Formula, Space group, System, Method, Remark, Excess energy over the bulk crystal (0 K) [eV/atom], Excess energy per nominal surface area (0 K) [J/m²]
Pt2Si, "I4/mmm, tetragonal", "self-supporting film (orientation (112), thickness 0.61 nm), thickness of 3 atomic planes", DFT-r2SCAN, not checked against measurements, 0.474, 1.50
Re, "P6_3/mmc, hexagonal", "self-supporting film (orientation (0001), thickness 0.22 nm), 1-atom-thick layer", DFT-r2SCAN, "not checked against measurements; the relaxation wasn't fully converged; magnetic here, unlike the bulk, perhaps spuriously", 2.983, 3.63